When NiRh<sub>6</sub>Ir<sub>2</sub> in No. 2 is calculated with DFT (r2SCAN), the ρλ figure of merit along the worst transport axis is 9.58 ×10⁻¹⁶ Ω m² and the spin polarization of the current is -15 %.
We ran DFT (r2SCAN) on Ba<sub>2</sub>NiGe<sub>3</sub> in No. 69 and found that its shortest Ni–Ge distance is 2.34 Å and its shortest Ba–Ge distance is 3.48 Å.
We ran DFT (r2SCAN) on Sc<sub>3</sub>NbNi<sub>8</sub> in No. 160 and found that its formation energy is -0.39 eV per atom.
When C6H3O3NI2 in P-1 is calculated with r²SCAN+rVV10, the theoretical lowest direct bandgap is 1.90 eV and the theoretical E<sub>g</sub>^SOC is 1.77 eV.
When RaMnO<sub>3</sub> in No. 194 is calculated with r²SCAN+U, the conduction-band effective mass parallel to the ab plane is 2.5 m0 and the electron effective mass m<sub>e</sub>* along the c direction is 1.2 m0.
We ran DFT (r2SCAN) on Na<sub>4</sub>ScRh<sub>3</sub>O<sub>8</sub> in No. 166 and found that its Sc 3d orbital occupancy per atom is 1.2, its occupied Sc 3d band center relative to the valence band maximum is -4.34 eV, its Rh 4d orbital occupancy per atom is 7.4, its occupied Rh 4d band center relative to the valence band maximum is -2.43 eV, its O 2p orbital occupancy per atom is 5.0 and its occupied O 2p band center relative to the valence band maximum is -4.14 eV.
We ran DFT (r2SCAN) on PdZrF<sub>6</sub> in No. 148 and found that its Bader partial charge averaged over Pd sites is 1.42 e, its Bader partial charge averaged over Zr sites is 2.89 e and its Bader partial charge averaged over F sites is -0.72 e.
We ran DFT (r2SCAN) on La3Rh2Ga9 in Immm and found that its average atomic basin volume of lanthanum from Bader analysis is 21.4 Å³, its average atomic basin volume of rhodium from Bader analysis is 20.4 Å³ and its average atomic basin volume of gallium from Bader analysis is 18.3 Å³.
We ran r²SCAN+U+rVV10 on Cs<sub>2</sub>VIBr<sub>5</sub> in No. 107 and found that its basal-plane hole effective mass is 1.6 m0 and its effective mass of holes in the c direction is 0.82 m0.
We ran DFT (r2SCAN) on BiGa<sub>2</sub>Al(BO<sub>3</sub>)<sub>4</sub> in No. 5 and found that its Ga quadrupolar coupling constant C<sub>Q</sub> (absolute value) is 5.79 MHz, its highest NQR transition frequency for Ga is 3.10 MHz, its EFG V<sub>zz</sub> (Al) is 0.39 ×10²¹ V/m², its electric field gradient asymmetry η at the aluminum nucleus is 0.09, its Al quadrupolar coupling constant C<sub>Q</sub> (absolute value) is 1.38 MHz and its highest NQR transition frequency for Al is 0.414 MHz.
When Zn<sub>8</sub>Se<sub>7</sub>S in No. 216 is calculated with r²SCAN shifted to the HSE06 gap, the refractive index extrapolated to infinite wavelength is 2.44, the ε<sub>∞</sub> is 5.96, the n at 589 nm is 2.60, the threshold energy for direct absorption of 1 per micrometer is 2.50 eV, the theoretical blueshift of the absorption onset from the bandgap is 0.02 eV and the threshold energy for direct absorption of 10 per micrometer is 3.79 eV.
When La<sub>2</sub>Au<sub>7</sub>Al<sub>3</sub> in No. 10 is calculated with DFT (r2SCAN), the elastic tensor component C<sub>11</sub> is 150 GPa, the elastic tensor component C<sub>12</sub> is 92.9 GPa, the elastic tensor component C<sub>13</sub> is 79.9 GPa, the elastic tensor component C<sub>22</sub> is 182 GPa, the elastic tensor component C<sub>23</sub> is 86.7 GPa and the elastic tensor component C<sub>33</sub> is 174 GPa.
We ran DFT (r2SCAN) on YHfGe4 in Amm2 and found that its unscreened plasma energy of the conduction electrons is 4.12 eV, its lowest bare plasma energy over all polarisations is 2.29 eV, its lowest plasmon energy is 16.84 eV, its localized surface plasmon resonance quality factor −ε<sub>1</sub>/ε<sub>2</sub> at 633 nm is 0.03, its total solar absorptance of an opaque surface is 42 % and its T<sub>lum</sub> (film thickness 10 nm) is 24 %.
We ran r²SCAN+rVV10 on K<sub>2</sub>CdSb(SH)S<sub>3</sub> in No. 2 and found that its elastic tensor component C<sub>44</sub> is 11.1 GPa, its elastic tensor component C<sub>55</sub> is 8.5 GPa, its elastic tensor component C<sub>66</sub> is 8.3 GPa, its elastic tensor component C<sub>14</sub> is 2.4 GPa, its elastic tensor component C<sub>15</sub> is 0.0 GPa and its elastic tensor component C<sub>16</sub> is -1.3 GPa.
When Ba2GeS4 in Pnma is calculated with r²SCAN+rVV10, the hole mass along the b-axis is 0.34 m0, the effective mass of holes in the c direction is 3.0 m0 and the effective mass of holes in the a direction is 6.0 m0.
We ran r²SCAN+U on Pu<sub>3</sub>F<sub>8</sub> in No. 221 and found that its interband ε<sub>2</sub> averaged over 800–2500 nm is 0.14.